Calculated properties

Compound  Space group  Theory  Remark  Result
hafnium vanadium oxide HfVO4  P21212, No. 18  r²SCAN  -  crystal density 7.412 g cm⁻³; average distance from each atom to its closest neighbor 1.923 Å; lattice constant a 4.660 Å; b 5.063 Å; c 5.572 Å; average nearest-neighbor distance at the 6-coordinate V site 1.958 Å
Ga4Se3Te  P2/m, No. 10  PBE+D3(BJ)  doubtful  electron band mass 0.13 m_0